According to PET-OMat-S (machine-learned potential), Cu3AuAg2Zn8 in Pm has a bulk modulus K of 78 GPa.

At the r²SCAN+D3(BJ) level, a 2D sheet of MgTe in R-3m (4 ML) shows a valence band maximum below the vacuum level of 5.80 eV.